At the SevenNet-l3i5 (machine-learned potential) level, V4GaS8 (0 0 1) (#216) (4.8 Å thin film) shows a surface energy of 0.3 J m-2.

According to PBE, W2MoGeSi5 (0 1 0) (#8) (6.9 Å thin film) has a surface energy of 2.1 J m-2.

Measurements on Ga (Cmce) find a mean surface energy of 0.77 J/m² (293 K). According to PET-OMAD-S (machine-learned potential), the (010) surface of Ga (Cmce) (3.9 Å film) has a surface energy of 0.7 J m-2.

According to PET-MAD-S 1.6 (machine-learned potential), a (10-11) slab of brizziite (NaSbO3) (18.0 Å thin film) has a surface energy of 1.2 J m-2.

At the MACE-MPA-0 (machine-learned potential) level, Hg3O2Cl2 (0 0 1) (#14) (16.0 Å thin film) (remark: doubtful: the cells may differ in a second way, such as a distortion that only some of them made, so their differences needn't come from the stated change) shows a surface energy of 0.1 J m-2.

According to PBE, CuPt-type GaAs0.5Sb0.5 (11-20) (8.3 Å thin film) (remark: doubtful: it includes the strain energy of another functional's geometry) has a surface energy of 0.4 J m-2.

According to PBEsol, CaTlScN2 (11-20) (#160) (6.8 Å thin film) has a surface energy of 1.4 J m-2.

At the r2SCAN level, the (100) surface of Hf3ZrN4 (Imm2) (7.9 Å film) (remark: doubtful: it includes the strain energy of another functional's geometry) shows a surface energy of 2.6 J m-2.